DFT results

crystal & symmetry & system & method & remark & CO adsorption energy (HSE06+D4) [eV] \\
\hline
δ-MoN & P6$_3$mc & (10$\bar{1}$0) facet & the study of adsorption in HSE06+D4 (starting from r²SCAN's structures) & on one of two sides that nearly tie & -1.57 \\
orthorhombic TaPdPt$_2$ & Pmmn & (0 0 1) facet & the study of adsorption in HSE06+D4 (starting from r²SCAN's structures) & - & -1.50 \\
chalcopyrite CuGaTe$_2$ & - & (1 1 0) facet & the study of adsorption in HSE06+D4 (starting from r²SCAN's structures) & - & -0.63 \\
W5Mo3 & P4/mmm & (104) surface & the study of adsorption in HSE06+D4 (starting from r²SCAN's structures) & - & -2.49 \\
rhombohedral Sr$_2$Rh$_3$Sn & R$\bar{3}$m & (10$\bar{1}$1) facet & the study of adsorption in HSE06+D4 (starting from r²SCAN's structures) & - & -2.93 \\
Ba2InNbO6 & Fm-3m & (100) surface & the study of adsorption in HSE06+D4 (starting from r²SCAN's structures) & - & -0.41 \\
monoclinic SiS$_2$ & P2$_1$/c & (1 0 0) facet, slab: large & the study of adsorption in HSE06+D4 (starting from r²SCAN+rVV10's structures) & - & -0.10 \\
monoclinic Ag$_2$HgSiSe$_2$S$_2$ & C2 & (1 0 0) facet & the study of adsorption in HSE06+D4 (starting from r²SCAN's structures) & - & -0.28 \\
orthorhombic ZrGeTe$_3$ & Pnma & (0 1 0) facet & the study of adsorption in HSE06+D4 (starting from r²SCAN+rVV10's structures) & - & -0.79 \\
orthorhombic Hf$_4$CN & Imma & (1 1 0) facet & the study of adsorption in HSE06+D4 (starting from r²SCAN's structures) & - & -4.498 \\
orthorhombic Mg$_2$CdTeSe$_2$ & Cmc2$_1$ & (1 1 0) facet & the study of adsorption in HSE06+D4 (starting from r²SCAN+rVV10's structures) & - & -0.52 \\
PbSb2O6-type CaSb$_2$O$_6$ & P$\bar{3}$1m & (0001) facet & the study of adsorption in HSE06+D4 (starting from r²SCAN's structures) & - & -0.49 \\